Calculated properties

Compound; Space group; Functional; Remark; Heat of formation [eV atom⁻¹]; experimental value
K2Ta2Se3S; P3m1; HSE; -; -1.1; -
NbW3SSe7; P3m1; rev-vdW-DF2; -; -0.7; -
C10H6Cl6N2O2; #2; rVV10; -; -0.3; -
RuLaK2O6; #225; GGA-PBEsol; -; -1.8; -
InMnHf2; #123; GGA-PBEsol; -; -0.2; -
HgPb5Se3Te3; #156; r²SCAN; -; -0.5; -
Zn5S3Se2; #8; SevenNet-0 (machine-learned potential); -; -0.8; -
AlFe2S2; #139; AM05; -; -0.2; -
Ge3SSe3Te2; #156; LDA; doubtful: it includes the strain energy of another functional's geometry; -0.1; -
Sn4SO7; #146; revTPSS; doubtful: it includes the strain energy of another functional's geometry; -1.4; -
SrMgO4; C2; GGA-PBEsol; -; -1.8; -
Co3Sr2O3S2; #55; GAM; "not the ground state; doubtful: it includes the strain energy of another functional's geometry"; -0.9; -
Ti2Br5Cl; Amm2; r²SCAN; doubtful: it includes the strain energy of another functional's geometry; -1.6; -
Ba2CoLiN; P4/mmm; BEEF-vdW; -; -0.2; -
BaSr2AsPO8; #160; mBEEF; doubtful: it includes the strain energy of another functional's geometry; -2.9; -
β-HgS; #216; r2SCAN+D3(BJ); doubtful; -0.2; formation enthalpy -53.6 kJ/mol (metacinnabar, 298 K)
Cs4CdIn2Cl12; R-3m; HSE; -; -1.6; -
MgHg3Se4; Pc; r²SCAN; -; -0.5; -
Ag2Au4Y; #139; GGA-PBEsol; -; -0.4; -
Mg2Sc2Pd3Pt9; I4/mmm; BEEF-vdW; doubtful: it includes the strain energy of another functional's geometry; -0.7; -
RbAs4N3O6; P6/mmm; rev-vdW-DF2; -; -1.0; -
Sr2RuSe4; I4/mmm; r²SCAN; -; -1.2; -
WTi3; #71; WC; doubtful: it includes the strain energy of another functional's geometry; 0.0; -
MoNb5Si2; #115; r²SCAN; doubtful: it includes the strain energy of another functional's geometry; -0.4; -
SnHgSe; #156; HSE; doubtful: it includes the strain energy of another functional's geometry; -0.2; -
AlAu2Zr; #225; HSE; -; -0.6; -
Sn8AuAg; #21; MACE-MPA-0 (machine-learned potential); -; 0.0; -
C8O4Se2; #58; rVV10; -; -0.1; -
Sn2Sr2SeS3; #139; r²SCAN; -; -1.4; -
GaCoFe; #107; SevenNet-0 (machine-learned potential); doubtful: it relaxed to a cell whose proportions differ from the given one's by over 8%; -0.2; -
FeLuSi; #139; r²SCAN; doubtful: it relaxed to a cell whose proportions differ from the given one's by over 8%; -0.5; -
C18H10S2; #14; LDA; -; 0.0; -